Calculated properties

When Sb$_{8}$Se$_{9}$S$_{3}$ [P-1, no. 2] is calculated with HSE06+D3, the total magnetic moment per atom is 0.00 μ_B/atom.

When Ga$_{2}$Mg$_{3}$BaGe$_{2}$O$_{10}$Cl$_{2}$ [C2, no. 5] is calculated with r²SCAN, the total magnetic moment per atom is 0.00 μ_B/atom.

When Pb$_{2}$RaTeSe$_{2}$ [P-3m1, no. 164] is calculated with r²SCAN, the total magnetic moment per atom is 0.00 μ_B/atom.

We ran r²SCAN on KCsSi$_{2}$ [R3, no. 146] and found that its total magnetic moment per atom is 0.00 μ_B/atom.

When TaCsSe$_{3}$ [P6$_{3}$mc, no. 186] is calculated with r²SCAN+rVV10, the total magnetic moment per atom is 0.00 μ_B/atom.

We ran r²SCAN on Ni8Pt8B [I4/mmm] and found that its total magnetic moment per atom is 0.49 μ_B/atom.

When Ag$_{2}$Sr$_{4}$O$_{5}$ [C2/m, no. 12] is calculated with HSE, the total magnetic moment per atom is 0.00 μ_B/atom.

We ran r²SCAN+rVV10 on SnAs (tin arsenide) [P6$_{3}$/mmc, no. 194] and found that its total magnetic moment per atom is 0.00 μ_B/atom.

When NiZnSi$_{2}$O$_{6}$ [C2/c, no. 15] is calculated with r²SCAN+U, the total magnetic moment per atom is 0.00 μ_B/atom.

When FeGaAs$_{2}$O$_{8}$ [I-4, no. 82] is calculated with r²SCAN+U, the total magnetic moment per atom is 0.00 μ_B/atom.

We ran r²SCAN on tetragonal germanium dioxide and found that its total magnetic moment per atom is 0.00 μ_B/atom.

We ran r²SCAN on K2LiVO4 [Cmc21] and found that its total magnetic moment per atom is 0.00 μ_B/atom.

We ran r²SCAN on Ta3NbO4(AsO4)4 [P4] and found that its total magnetic moment per atom is 0.00 μ_B/atom.

When Zr$_{12}$Li$_{23}$N$_{23}$ [P31m, no. 157] is calculated with r²SCAN, the total magnetic moment per atom is 0.00 μ_B/atom.

We ran r²SCAN on TiMn$_{2}$N$_{3}$ [I4/mmm, no. 139] and found that its total magnetic moment per atom is 0.00 μ_B/atom.

When Th$_{12}$PdCs$_{24}$Se$_{35}$ [Cm, no. 8] is calculated with HSEsol, the total magnetic moment per atom is 0.00 μ_B/atom.